Simulation summary

aqueous [Y(C6H5O7)(H2O)5] complex, dodecahedral, singlet, ligand bound by 1 alcohol OH and 2 carboxyl O, protonated at coordinated alcohol O; ligand, in any protonation state: citrate by ωB97M-V/SMD//B3LYP-D4 with no outer waters -> minimum WBI of the Y–O bonds to the ligand's carboxyl donor atoms 0.40, highest Y–O(carboxyl) Wiberg bond order 0.43, Wiberg bond order from Y to the ligand's alcohol OH 0.30, minimum Y–water Wiberg bond order 0.28, max Wiberg BO for Y–aqua bonds 0.31